SrNaSb [P6$_{3}$/mmc] by DFT-r2SCAN -> energy of formation -0.97 eV/atom
Mg2IrH4 [C2/m] by DFT-r2SCAN -> energy of formation -0.43 eV/atom
AlGaZrSi [I4/mmm] by DFT-r2SCAN -> energy of formation -0.41 eV/atom
KAgBeF4 [I-4] by r2SCAN+rVV10 -> energy of formation -2.69 eV/atom
Sc2PS [R-3m] by DFT-r2SCAN -> energy of formation -1.97 eV/atom
InMgCl$_{3}$ [R$\bar{3}$] by vdW-DF3-opt2 -> energy of formation -1.61 eV/atom
CaRb$_{2}$S$_{2}$ [Ibam] by r2SCAN+rVV10 -> energy of formation -1.65 eV/atom
Cs2Nb3TcO12 [R3m] by BEEF-vdW -> energy of formation -2.30 eV/atom
LuNaKF$_{5}$ [P$\bar{1}$] by r2SCAN+rVV10 -> energy of formation -3.71 eV/atom
CuLuSi [P6$_{3}$mc] by DFT-PBEsol -> energy of formation -0.69 eV/atom
SrRuPbH6 [F-43m] by DFT-r2SCAN -> energy of formation -0.32 eV/atom
Bi$_{2}$Po$_{2}$Te [P$\bar{3}$m1] by rev-vdW-DF2 -> energy of formation -0.17 eV/atom